| Formula | System | Method | Remark | Result |
|---|---|---|---|---|
| amorphous Si3N4 with areal densities of 4.3 × 10¹⁴ NH2/cm² and 4.3 × 10¹⁴ NH/cm² | surface N atom (bonded to H and Si, and to C of the adsorbate; donating an H bond to N; 0.6 Å below the adsorbate-free surface's top heavy atom) beside reacted hexafluorobutadiene (split into C4F5 (on N) and F (on Si)), at a coverage of 0.86/nm² | PBEsol ΔSCF on r2SCAN+rVV10 geometries | its lab check passed, but had no case like this; one small patch, and a learned potential made the glass; the surface is metastable, as it has a lower form; other products may be lower | N 1s XPS binding energy referred to the vacuum level of the surface before adsorption and calibrated to a single measured peak 402.69 eV; nitrogen 1s core-electron binding energy shift (ΔCEBE) from the same level in the substrate 1.52 eV |
| dried amorphous SiO2, with strained, exposed Si and 1.4 free OH per nm² | N atom (in C6H16NSi; bonded to 2 C and Si) of reacted SiH3(NiPr2) (split into C6H16NSi (on O) and H (on Si)), coverage 0.69 per nm² | HSE06 ΔSCF on r2SCAN+rVV10 geometries | its lab check passed, but had no case like this; one small patch, and a learned potential made the glass; the surface is metastable, as it has a lower form; other products may be lower | N 1s XPS binding energy referred to the vacuum level of the surface before adsorption and calibrated to a single measured peak 403.58 eV |
| AlN(0001), with NH2 on three in four of the top Al atoms and NH3 on the rest | surface N atom (bonded to 3 H and Al; accepting an H bond from N, donating an H bond to F, donating 2 H bonds to N; level with the adsorbate-free surface's top heavy atom) beside reacted HF (split into F (on Al) and H (on N)), coverage 1.00 per nm² | r2SCAN ΔSCF on r2SCAN+rVV10 geometries | its lab check passed, but had no case like this; the slab has an unscreened polarization field; the slab's own field lowers the top's lines by roughly 0.55 eV against the substrate's; other products may be lower | N 1s XPS binding energy referred to the vacuum level of the surface before adsorption and calibrated to a single measured peak 404.09 eV; nitrogen 1s core-electron binding energy shift (ΔCEBE) from the same level in the substrate 3.39 eV; initial-state contribution to the N 1s core-level shift relative to the substrate peak 2.09 eV |